Simulation summary

Within HSE, the complex formed by a substitutional Ga dopant and a substitutional Ga dopant (Ga_{Si}–Ga_{Si}) in diamond cubic silicon (space group #227) (charge -1, spin 1/2, about D3d symmetry, nucleus: Si with 4 Si at 2.35 to 2.36 Å, 5.87 Å from the atom with the most spin, mean of 6 alike) (remark: the isotropic part lacks core polarization) is found to have an isotropic ²⁹Si hyperfine coupling a of -7.64 MHz and an axial ²⁹Si hyperfine coupling b (A∥ = a + 2b) of -1.57 MHz.

BSc₃Tl (space group #221) was studied in r²SCAN, where its lattice constant a equals 4.675 Å. Experiment gives it a = 4.52 Å (antiperovskite).

Within ωB97X-D3(BJ), the reactant complex of the gas-phase reaction Hf(CH3O)(MeCp)2(CH3) + C6H5OH → Hf(OC6H5)(MeCp)2(CH3) + CH3OH (singlet; second reactant: a molecular model of a phenolic hydroxyl; surface modeled: an oxidised carbon mask, or a resist) is found to have a Hf-O distance (bond that the reaction breaks) of 1.99 Å, a Hf-O Mayer bond order (bond that the reaction breaks) of 0.82, a H-O distance (bond that the reaction breaks) of 0.98 Å, a H-O Mayer bond order (bond that the reaction breaks) of 0.89, a Hf-O distance (bond that the reaction forms) of 3.90 Å and a Hf-O Mayer bond order (bond that the reaction forms) of 0.05.

The reaction O-H* + MoO2Cl2 → O-MoO2Cl* + HCl at a full inhibitor layer of (dimethylamino)trimethylsilane (bound by SiMe3(NMe2) + H* → SiC3H9* + C2H7N; 2.8 per nm²) on a-SiO₂ with an OH site density of 4.1 sites/nm² (surface cell area 1.45 nm², p = 10 Pa) was studied in transition-state theory on r2SCAN+rVV10 (remark: not checked against measurements; one patch of a glass that a learned potential made; the slab has a lower form; with estimated vibrations), where its Arrhenius activation energy of the reaction from the adsorbed state (400 °C) equals 1.03 eV, its log10 of the prefactor of the reaction from the adsorbed state in s⁻¹ (400 °C) equals 11.4, its log10 of the rate constant of the reaction from the adsorbed state in s⁻¹ (400 °C) equals 3.7, its log10 of the reverse rate constant in s⁻¹ (400 °C) equals 8.1 and its log10 of the reaction probability per collision (400 °C) equals -10.5.

Within harmonic transition-state theory on rev-vdW-DF2, CC(O)O* dissociation into CO₂* and C* on Ru(0001) (remark: this method missed its lab check on barriers) is found to have a log10 of the forward rate constant in s⁻¹ (200 °C) of 8.6, a log10 of the forward rate constant in s⁻¹ (300 °C) of 9.5, a log10 of the forward rate constant in s⁻¹ (400 °C) of 10.1 and a log10 of the backward rate constant in s⁻¹ (300 °C, per site at unit coverages) of 6.4.

Within harmonic transition-state theory on rev-vdW-DF2, the reaction CH3C(CH2)NH2* → CH2C(CH2)NH2* + H* on Mo/N-terminated β-Mo2N(001) (remark: this method missed its lab check on barriers; the program warned about an electronic state) is found to have a log10 of the backward rate constant in s⁻¹ (300 °C, per site at unit coverages) of 4.6.

the polar Pca2₁ phase of HfO₂ with 3.12 cat.% Be and compensating vacancies on 1.56% of O sites ((111) film, in-plane biaxial strain +2%, a single quasi-random Hf₃₁BeO₆₃ configuration) was studied in r2SCAN+rVV10, where its mean Bader charge of Be equals 1.76 e, its mean Bader charge of Hf equals 2.73 e and its mean Bader charge of O equals -1.37 e.

the Σ25 (430)[001] symmetric tilt grain boundary in fcc Rh was studied in LAK + Landauer transport (remark: the same calculation in r2SCAN missed its lab check), where its specific resistance equals 0.181 fΩ m², its mean electron reflection probability equals 29.8 % and its Landauer conductance per area equals 1.649 ×10¹⁵ S/m².

Within r2SCAN with semicore states, an O atom (bonded to 3 In and 1 Zn at 1.87 to 2.27 Å) in non-crystalline In–Ga–Zn oxide with [In]:[Ga]:[Zn] = 4:2:3 (pristine, quenched model 1) (remark: such values missed their lab check; a learned potential made the glass) is found to have a quadrupole coupling C_Q of ¹⁷O of 1.32 MHz.

The mean line of the regular In atoms inside the In0.5Ga0.5As in a stack of In₀.₅Ga₀.₅As/InP(001) with the In₀.₅Ga₀.₅As coherently strained to the substrate was studied in r2SCAN ΔSCF on HSE06 geometries (remark: one small model of the interface; the alloy is an ordered stand-in), where its difference of the In 3d binding energy from that of gaseous InCl3 (the solid's counted from the valence band maximum of In0.5Ga0.5As, and the gas's from the vacuum level) equals -9.27 eV.

dissociation of adsorbed cyclo[CH(SiI)CHCHCHCH] into adsorbed Cp and adsorbed SiI on Si-terminated C54-TiSi₂(111) was studied in harmonic transition-state theory on r2SCAN+rVV10//rev-vdW-DF2 (remark: the same calculation in rev-vdW-DF2 missed its lab check on barriers), where its log10 of the forward rate constant in s⁻¹ (200 °C) equals 5.3, its log10 of the forward rate constant in s⁻¹ (300 °C) equals 6.6 and its log10 of the forward rate constant in s⁻¹ (400 °C) equals 7.5.

Within rev-vdW-DF2, the reaction Mo((CH3)3CN)* → Mo* + (CH3)3CN* on Si-terminated tetragonal MoSi2(112) (remark: this method puts whole depositions too far uphill) is found to have a reaction energy (each species adsorbed separately) of 0.26 eV.

an isolated pair of neutral In and Hf atoms (lowest electronic state found, relative to the separate atoms) was studied in scalar-relativistic LDA (remark: not checked against measurements), where its interaction energy (0.9 Å apart) equals 414.0 eV and its interaction energy (1 Å apart) equals 258.6 eV.

P21/c Hf₀.₅Zr₀.₅O₂ co-doped with 12.5% La and 6.25% Si on the cation sublattice, charge-compensated by vacancies on 3.12% of O sites (zero stress, one Hf₁₃Zr₁₃La₄Si₂O₆₂ special quasirandom structure (SQS)) was studied in r2SCAN+rVV10 (remark: not checked against measurements), where its shortest edge of the pseudocubic cell equals 5.209 Å, its middle edge of the pseudocubic cell equals 5.234 Å and its longest edge of the pseudocubic cell equals 5.336 Å.

Within r2SCAN+rVV10, a free-standing (010) film of 6 cation layers cut from polar orthorhombic (Pca21) HfO2 (polar axis c, with 4 H2O taken up on each face per 26 Å² cell) (remark: this method missed its lab check) is found to have a surface energy (mean of both faces, relative to the crystal and free H2O at 0 K) of -1.05 J/m2 and an energy change from the bare film (per H2O taken up, negative if favorable) of -1.388 eV.

Within r2SCAN+rVV10, the reaction Y* + 3 HCl(g) + PMe3(g) → Y vacancy holding 3 H + YCl3(PMe3)(g) at a top Y atom (originally bonded to 5 O) on clean Y₂O₃(111) surface of the bixbyite phase (surface unit cell of 1.94 nm²) (remark: not checked against measurements) is found to have an overall reaction energy per atom removed of -1.70 eV.